Calculated properties

## monoclinic K3Sb2 (C2/c)
DFT-PBEsol results
remark: without LO-TO splitting
highest Γ-point phonon frequency: 178 1/cm